Calculated properties

compound, symmetry, case, functional, remark, result
Ru(CH2C(CH)CH2)(cymene) adsorbed on Ru(0001), -, cymene: p-cymene, RPBE//rev-vdW-DF2, the same calculation in rev-vdW-DF2 missed its lab check, "formation energy (against Ru(s), CH4(g) and H2(g)) 15.01 eV"
TaN, P-6m2, neutral Ta vacancy, PBEsol on r²SCAN geometries, not checked against measurements, formation energy (against bulk Ta) 3.68 eV
Rh(CH2CHCHCH2)Cp adsorbed on Rh(111), -, -, rev-vdW-DF2, "this method missed its lab check; some starts fell apart, so it may be short-lived", "formation energy (against Rh(CH2CHCHCH2)Cp(g)) -2.83 eV; formation energy (against Rh(s), CH4(g) and H2(g)) 8.06 eV"
interstitial O in amorphous In-Ga-Zn oxide (In:Ga:Zn = 10:1:1), -, "at a site where it rests at charge 0 as a peroxide ion, with O bonded to In at 2.09 Å, In at 2.24 Å, and O bonded to Zn at 2.06 Å, In at 2.14 Å, Fermi level at the conduction band minimum, against ½O2", DD-PBE0, "a learned potential made the glass; not checked against measurements, and a related check on crystals missed; one site in one model", formation energy (charge 0) 0.81 eV; formation energy (charge -2) -1.32 eV
"F_i in a melt-quenched a-InGaZnO4 model, dT/dt = -270 K/ps during the quench", -, "at a site where it rests at charge -1 as a fluoride ion, with F bonded to Zn at 2.05 Å, Ga at 2.16 Å, In at 2.25 Å, Fermi level at the conduction band minimum, against ½F2", HSE06, a learned potential made the glass; not checked against measurements; one site in one model, formation energy (charge -1) -3.81 eV
SiCl2I/C54-TiSi2(111) (Si-terminated), -, -, optB88-vdW//rev-vdW-DF2, the same calculation in rev-vdW-DF2 missed its lab check, "formation energy (against HCl(g), SiH4(g), HI(g) and H2(g)) -3.40 eV"
MoCp2 adsorbed on Si-terminated tetragonal MoSi2(112), -, -, optB88-vdW//rev-vdW-DF2, the same calculation in rev-vdW-DF2 missed its lab check, "formation energy (against Mo(s), CH4(g) and H2(g)) 10.13 eV"
O vacancy near the interface in HfO2/SiO2/Si(001), -, "4.5 Å into the amorphous HfO2 from interface 2, the first interface of SiO2 with HfO2, at a site bonded to 3 Hf, Fermi level at the VBM of Si, against O2 molecules", r2SCAN, one site in one model; not converged with the cell's size; a lower structure may be missing; not checked against measurements, formation energy (charge +2) 4.22 eV
H adatom on Mo(110) already carrying 7.1 CH3 species/nm², -, lateral cell area: 1.12 nm², optB88-vdW//rev-vdW-DF2, the same calculation in rev-vdW-DF2 missed its lab check on clean surfaces, formation energy (against H2(g)) -0.54 eV; change in adsorption energy from the clean surface (positive if weaker) 0.14 eV
CH2C(C)C* on Ni(111), -, -, rev-vdW-DF2, this method missed its lab check, formation energy (against CH4(g) and H2(g)) 5.79 eV
P2 on the Al/Rh-terminated (110) surface of RhAl, -, -, optB88-vdW//rev-vdW-DF2, the same calculation in rev-vdW-DF2 missed its lab check; an adsorbate's atoms are at most weakly bonded to each other, formation energy (against PH3(g) and H2(g)) -1.92 eV
H adatom on Ir(111) already carrying 6.8 CN species/nm², -, lateral cell area: 1.03 nm², r²SCAN+rVV10//rev-vdW-DF2, "the same calculation in rev-vdW-DF2 missed its lab check on clean surfaces; the layer rearranges into a higher form than its reference, and a lower one may exist; the search may have missed a lower arrangement of the layer", formation energy (against H2(g)) -0.18 eV; change in adsorption energy from the clean surface (positive if weaker) 0.44 eV
CH3N(CH2)CH3* on W(110), -, -, r²SCAN+rVV10//rev-vdW-DF2, the same calculation in rev-vdW-DF2 missed its lab check, "formation energy (against CH4(g), NH3(g) and H2(g)) 1.36 eV"
one F atom replacing one O atom in amorphous In-Ga-Zn oxide (In:Ga:Zn atomic ratio 3:1:2), -, "at an O site originally bonded to Zn at 1.94 Å, Ga at 1.95 Å, Zn at 2.06 Å, In at 2.24 Å, Fermi level at the conduction band minimum, against ½F2 and ½O2", r2SCAN, a learned potential made the glass; not checked against measurements; one site in one model; may include the glass's own relaxation, formation energy (charge +1) -0.79 eV
CH3CC on the Al/Ni-terminated (110) surface of NiAl, -, -, optB88-vdW//rev-vdW-DF2, the same calculation in rev-vdW-DF2 missed its lab check, formation energy (against CH4(g) and H2(g)) 3.50 eV
"NiCl–NiSi(010) adsorption system (nickel/silicon surface termination, Miller indices in the b < a < c setting)", -, -, r²SCAN+rVV10//rev-vdW-DF2, the same calculation in rev-vdW-DF2 missed its lab check, "formation energy (against Ni(s), HCl(g) and H2(g)) -1.76 eV"
interstitial oxygen in amorphous indium gallium zinc oxide (In:Ga:Zn = 1:4:1), -, "at a site where it rests at charge 0 as a peroxide ion, with O bonded to Ga at 1.89 Å, In at 2.11 Å, and O bonded to Ga at 1.94 Å, Zn at 2.10 Å, Fermi level at the conduction band minimum, against ½O2", HSE06 (relaxed in HSE06), "a learned potential made the glass; not checked against measurements, and a related check on crystals missed; one site in one model", formation energy (charge 0) 1.08 eV; formation energy (charge -1) -0.14 eV; formation energy (charge -2) -1.61 eV
MoNF3 adsorbed on the Mo/N-terminated (001) surface of β-Mo2N, -, -, RPBE//rev-vdW-DF2, the same calculation in rev-vdW-DF2 missed its lab check, "formation energy (against Mo(s), HF(g), NH3(g) and H2(g)) -2.93 eV"
N_O defect in a-Ga-Zn-O (Ga/Zn = 1/5), -, "fourfold oxygen site, Zn–O bonds of 1.85, 1.94, 2.02 and 2.44 Å before substitution, εF at the CBM, ½N2 and ½O2 as references", HSE06 (relaxed in HSE06), "a learned potential made the glass; not checked against measurements, and a related check on crystals missed; one site in one model; includes a lasting rearrangement of the glass", formation energy (charge 0) 4.17 eV; formation energy (charge -1) 3.24 eV